Simulation summary

- ZnSb2Te [R3m, No. 160]: r2SCAN+D3(BJ) ΔE_f -0.2 eV/atom